{"formula": "gas-phase reaction SiBr₃F + HF → SiBr₂F₂ + HBr", "xc": "transition-state theory with Eckart tunneling on PBE0-D3(BJ)//ωB97X-D3(BJ)", "remark": "the same calculation in ωB97M-V missed its lab check on rates", "base-10 logarithm of the limiting high-pressure rate constant k∞ in cm³ molecule⁻¹ s⁻¹ at 100 °C": -28.1, "base-10 logarithm of the limiting high-pressure rate constant k∞ in cm³ molecule⁻¹ s⁻¹ at 200 °C": -25.0, "base-10 logarithm of the limiting high-pressure rate constant k∞ in cm³ molecule⁻¹ s⁻¹ at 300 °C": -22.9, "base-10 logarithm of the limiting high-pressure rate constant k∞ in cm³ molecule⁻¹ s⁻¹ at 400 °C": -21.4}
{"formula": "the gas-phase protolysis Si(CH3)3(N(CH3)2) + CH3CH2OH → Si(CH3)3(OCH2CH3) + HN(CH3)2", "xc": "transition-state theory with Eckart tunneling on PW6B95-D3(BJ)//ωB97X-D3(BJ)", "remark": "the same calculation in ωB97M-V missed its lab check on rates", "base-10 logarithm of the limiting high-pressure rate constant k∞ in cm³ molecule⁻¹ s⁻¹ at 100 °C": -26.9, "base-10 logarithm of the limiting high-pressure rate constant k∞ in cm³ molecule⁻¹ s⁻¹ at 200 °C": -24.6, "base-10 logarithm of the limiting high-pressure rate constant k∞ in cm³ molecule⁻¹ s⁻¹ at 300 °C": -23.1, "base-10 logarithm of the limiting high-pressure rate constant k∞ in cm³ molecule⁻¹ s⁻¹ at 400 °C": -21.9}
{"formula": "insertion channel of the gas-phase SiCl₂ + CuI reaction leading to Cu(SiCl₂I)", "xc": "transition-state theory with Eckart tunneling on CCSD(T)//ωB97X-D3(BJ)", "remark": "the same calculation in ωB97M-V missed its lab check on rates; in ωB97M-V at 300 °C it's limited by collisions, so only an upper bound; overstated, as the saddle lies below the reactants; may be far slower at low pressure; its basis overbinds saddles with such heavy atoms, so the barrier is probably too low", "base-10 logarithm of the limiting high-pressure rate constant k∞ in cm³ molecule⁻¹ s⁻¹ at 100 °C": -9.6, "base-10 logarithm of the limiting high-pressure rate constant k∞ in cm³ molecule⁻¹ s⁻¹ at 200 °C": -9.5, "base-10 logarithm of the limiting high-pressure rate constant k∞ in cm³ molecule⁻¹ s⁻¹ at 300 °C": -9.5, "base-10 logarithm of the limiting high-pressure rate constant k∞ in cm³ molecule⁻¹ s⁻¹ at 400 °C": -9.4}
{"formula": "gas-phase reaction InCl₂I + HI → InClI₂ + HCl", "xc": "transition-state theory with Eckart tunneling on PBE0-D3(BJ)//ωB97X-D3(BJ)", "remark": "the same calculation in ωB97M-V missed its lab check on rates; overstated, as the saddle lies below the reactants", "base-10 logarithm of the limiting high-pressure rate constant k∞ in cm³ molecule⁻¹ s⁻¹ at 100 °C": -10.1, "base-10 logarithm of the limiting high-pressure rate constant k∞ in cm³ molecule⁻¹ s⁻¹ at 200 °C": -10.7, "base-10 logarithm of the limiting high-pressure rate constant k∞ in cm³ molecule⁻¹ s⁻¹ at 300 °C": -11.1, "base-10 logarithm of the limiting high-pressure rate constant k∞ in cm³ molecule⁻¹ s⁻¹ at 400 °C": -11.4}
{"formula": "gas-phase protolysis WH2Cp2 + HN(CH3)2 → WH(N(CH3)2)Cp2 + H2", "xc": "transition-state theory with Eckart tunneling on PBE0-D3(BJ)//ωB97X-D3(BJ)", "remark": "the same calculation in ωB97M-V missed its lab check on rates", "base-10 logarithm of the limiting high-pressure rate constant k∞ in cm³ molecule⁻¹ s⁻¹ at 100 °C": -52.0, "base-10 logarithm of the limiting high-pressure rate constant k∞ in cm³ molecule⁻¹ s⁻¹ at 200 °C": -44.2, "base-10 logarithm of the limiting high-pressure rate constant k∞ in cm³ molecule⁻¹ s⁻¹ at 300 °C": -39.0, "base-10 logarithm of the limiting high-pressure rate constant k∞ in cm³ molecule⁻¹ s⁻¹ at 400 °C": -35.3}
{"formula": "gas-phase reaction SiHFI₂ + HF → SiF₂I₂ + H₂", "xc": "transition-state theory with Eckart tunneling on r²SCAN-D4//ωB97X-D3(BJ)", "remark": "the same calculation in ωB97M-V missed its lab check on rates", "base-10 logarithm of the limiting high-pressure rate constant k∞ in cm³ molecule⁻¹ s⁻¹ at 100 °C": -29.3, "base-10 logarithm of the limiting high-pressure rate constant k∞ in cm³ molecule⁻¹ s⁻¹ at 200 °C": -26.0, "base-10 logarithm of the limiting high-pressure rate constant k∞ in cm³ molecule⁻¹ s⁻¹ at 300 °C": -23.8, "base-10 logarithm of the limiting high-pressure rate constant k∞ in cm³ molecule⁻¹ s⁻¹ at 400 °C": -22.2}
{"formula": "the gas-phase ligand exchange IrCl3 + SiH2I2 → IrCl2I + SiH2ClI", "xc": "transition-state theory with Eckart tunneling on PW6B95-D3(BJ)//ωB97X-D3(BJ)", "remark": "not checked against measurements; overstated, as the saddle lies below the reactants; strong spin-orbit coupling is left out", "base-10 logarithm of the limiting high-pressure rate constant k∞ in cm³ molecule⁻¹ s⁻¹ at 100 °C": -9.8, "base-10 logarithm of the limiting high-pressure rate constant k∞ in cm³ molecule⁻¹ s⁻¹ at 200 °C": -10.3, "base-10 logarithm of the limiting high-pressure rate constant k∞ in cm³ molecule⁻¹ s⁻¹ at 300 °C": -11.1, "base-10 logarithm of the limiting high-pressure rate constant k∞ in cm³ molecule⁻¹ s⁻¹ at 400 °C": -11.8}
{"formula": "ligand-exchange pathway from SnCl₂ + BBr₃ to SnBrCl + BBr₂Cl in the gas phase", "xc": "transition-state theory with Eckart tunneling on PBE0-D3(BJ)//ωB97X-D3(BJ)", "remark": "not checked against measurements; overstated, as the saddle lies below the reactants", "base-10 logarithm of the limiting high-pressure rate constant k∞ in cm³ molecule⁻¹ s⁻¹ at 100 °C": -12.8, "base-10 logarithm of the limiting high-pressure rate constant k∞ in cm³ molecule⁻¹ s⁻¹ at 200 °C": -13.3, "base-10 logarithm of the limiting high-pressure rate constant k∞ in cm³ molecule⁻¹ s⁻¹ at 300 °C": -13.6, "base-10 logarithm of the limiting high-pressure rate constant k∞ in cm³ molecule⁻¹ s⁻¹ at 400 °C": -13.8}
{"formula": "the gas-phase oxidative addition Pt(CH3)2(CO)2 + H2O → PtH(CH3)2(OH)(CO)2", "xc": "transition-state theory with Eckart tunneling on CCSD(T)//ωB97X-D3(BJ)", "remark": "the same calculation in ωB97M-V missed its lab check on rates; may be far slower at low pressure; its basis overbinds saddles with such heavy atoms, so the barrier is probably too low", "base-10 logarithm of the limiting high-pressure rate constant k∞ in cm³ molecule⁻¹ s⁻¹ at 100 °C": -52.5, "base-10 logarithm of the limiting high-pressure rate constant k∞ in cm³ molecule⁻¹ s⁻¹ at 200 °C": -44.4, "base-10 logarithm of the limiting high-pressure rate constant k∞ in cm³ molecule⁻¹ s⁻¹ at 300 °C": -39.0, "base-10 logarithm of the limiting high-pressure rate constant k∞ in cm³ molecule⁻¹ s⁻¹ at 400 °C": -35.1}
{"formula": "gas-phase reaction RhH(PF₃)₄ + HCl → RhCl(PF₃)₄ + H₂", "xc": "transition-state theory with Eckart tunneling on r²SCAN-D4//ωB97X-D3(BJ)", "remark": "the same calculation in ωB97M-V missed its lab check on rates", "base-10 logarithm of the limiting high-pressure rate constant k∞ in cm³ molecule⁻¹ s⁻¹ at 100 °C": -31.5, "base-10 logarithm of the limiting high-pressure rate constant k∞ in cm³ molecule⁻¹ s⁻¹ at 200 °C": -27.6, "base-10 logarithm of the limiting high-pressure rate constant k∞ in cm³ molecule⁻¹ s⁻¹ at 300 °C": -25.1, "base-10 logarithm of the limiting high-pressure rate constant k∞ in cm³ molecule⁻¹ s⁻¹ at 400 °C": -23.3}
{"formula": "gas-phase reaction of VOCl₃ with HN(CH₃)₂ giving VO(N(CH₃)₂)Cl₂ and HCl", "xc": "transition-state theory with Eckart tunneling on CCSD(T)//ωB97X-D3(BJ)", "remark": "the same calculation in ωB97M-V missed its lab check on rates; its basis overbinds saddles with such heavy atoms, so the barrier is probably too low", "base-10 logarithm of the limiting high-pressure rate constant k∞ in cm³ molecule⁻¹ s⁻¹ at 100 °C": -19.1, "base-10 logarithm of the limiting high-pressure rate constant k∞ in cm³ molecule⁻¹ s⁻¹ at 200 °C": -18.1, "base-10 logarithm of the limiting high-pressure rate constant k∞ in cm³ molecule⁻¹ s⁻¹ at 300 °C": -17.4, "base-10 logarithm of the limiting high-pressure rate constant k∞ in cm³ molecule⁻¹ s⁻¹ at 400 °C": -16.9}
{"formula": "abstraction Al(CH₃CH(CH₃)O)(CH₃)₂ + F → Al(CH₃C(CH₃)O)(CH₃)₂ + HF in the gas phase", "xc": "transition-state theory with Eckart tunneling on PBE0-D3(BJ)//ωB97X-D3(BJ)", "remark": "in ωB97M-V at 300 °C it's limited by collisions, so only an upper bound; overstated, as the saddle lies below the reactants; the pair may be trapped as a complex", "base-10 logarithm of the limiting high-pressure rate constant k∞ in cm³ molecule⁻¹ s⁻¹ at 100 °C": -9.3, "base-10 logarithm of the limiting high-pressure rate constant k∞ in cm³ molecule⁻¹ s⁻¹ at 200 °C": -9.2, "base-10 logarithm of the limiting high-pressure rate constant k∞ in cm³ molecule⁻¹ s⁻¹ at 300 °C": -9.2, "base-10 logarithm of the limiting high-pressure rate constant k∞ in cm³ molecule⁻¹ s⁻¹ at 400 °C": -9.1}